DFT results

Formula	System	Theory	Shortest bond length between an Br atom of the adsorbate and an Ir atom of the surface [Å]
atomic Br adsorbed on Ir(111), with a quarter layer of O in fcc hollows (2×2)	coverage 0.98 per nm²	vdW-DF2	2.53